Calculated properties

MnAgF4 (#109)
functional: r2SCAN+U
conduction-band density-of-states effective mass: 8.8 mₑ
N_C (300 K): 6.5e+20 cm⁻³
E(next same-spin CB) − E(lowest CB): 0.00 eV
energy offset to the CBM of the other spin channel: 1.80 eV
m_h*: 3.3 mₑ
hole density-of-states effective mass: 2.0 mₑ

Rb3FeP2O8 (#12)
functional: r2SCAN+U shifted to the HSE06 gap
direct absorption onset at α = 1 μm⁻¹: 3.54 eV
computed E_onset − E_g: 0.09 eV
direct absorption onset at α = 10 μm⁻¹: 3.71 eV
direct-transition absorption coefficient α(589 nm): 0.00 per μm
ideal solar cell efficiency for a 0.5 μm thick absorber with direct absorption only: 1.2 %

SnMnZnCuSe4 (#82)
functional: r2SCAN+rVV10 shifted to the HSE06 gap
RI (long-wavelength limit): 4.14
optical permittivity ε_opt: 17.1
RI at 589 nm: 2.86
Δn (long-wavelength limit): 1.493
birefringence (λ = 589 nm): 0.627
direct absorption onset at α = 1 μm⁻¹: 0.61 eV

CrTa3 (#71)
functional: DFT (r2SCAN)
plasma frequency: 6.00 eV
√⟨v_F²⟩: 4.99 ×10⁵ m/s
electrical resistivity times electron MFP: 7.25 ×10⁻¹⁶ Ω m²
plasma frequency along the direction where it is lowest: 4.61 eV
ω_p,max: 7.20 eV
ρλ along the most favorable axis: 4.92 ×10⁻¹⁶ Ω m²

ZrRh4Al3 (R-3m)
functional: DFT (r2SCAN)
position of the reflectivity dip: 400 nm
reflectance at the dip minimum: 40 %

IrB (P4/nmm)
functional: DFT (r2SCAN)
remark: metallic, and in good metals electrons carry most of the heat
κ_e (Wiedemann–Franz, 300 K): 48 W/(m·K)
bulk-to-shear modulus ratio: 1.83
compressional wave velocity: 5.59 km s⁻¹
shear wave velocity: 3.14 km s⁻¹
average sound velocity: 3.50 km s⁻¹
Θ_D: 473 K
minimum lattice thermal conductivity: 1.4 W/(m·K)

rocksalt PbTe
functional: r2SCAN+rVV10
VB1–VB2 splitting: 0.87 eV

RbPb2Ta3O10 (P4/mmm)
functional: r2SCAN shifted to the HSE06 gap
ordinary-ray index of refraction at a wavelength of 589 nm: 2.19
refractive index n_c at 589 nm: 2.20

6H-CdI2 (P3m1)
functional: r2SCAN shifted to the HSE06 gap + SOC
RI (long-wavelength limit): 2.24
optical permittivity ε_opt: 5.00
RI at 589 nm: 2.35
Δn (long-wavelength limit): 0.033
birefringence (λ = 589 nm): 0.035
Abbe value: 14
expt.: CdI2 (phase not stated): refractive index 2.7 (at 600 nm), electronic permittivity 4.3 (along c, infrared reflectivity), size of the birefringence 0.3 (single crystal, at 400 nm, approximate, uniaxial negative, near absorption threshold)

Pu4Na3O12 (#2)
functional: hybrid DFT (HSE06)
computed minimum direct energy gap: 2.23 eV

InIrTi2 (#123)
functional: DFT (r2SCAN)
electronic density of states N(E_F) with SO coupling: 0.83 per eV per atom

ZrAuRbS3 (#11)
functional: r2SCAN+rVV10
conduction-band density-of-states effective mass: 1.6 mₑ
N_C (300 K): 5.3e+19 cm⁻³
energy separation to the next conduction band: 0.11 eV
m_h*: 1.0 mₑ
hole density-of-states effective mass: 2.0 mₑ
effective density of states in the valence band at room temperature: 7e+19 cm⁻³